Calculated properties

Calculations on LaTiPt₂Ga (space group No. 119) with DFT (PBEsol) yield a ρ(300 K) of 63.5 uOhm cm.